{"formula": "HfZrSe4", "case": "two-dimensional crystal, +3% uniaxial strain along the shortest lattice vector", "xc": "PBE", "E_vac − E_CBM [eV]": 5.14}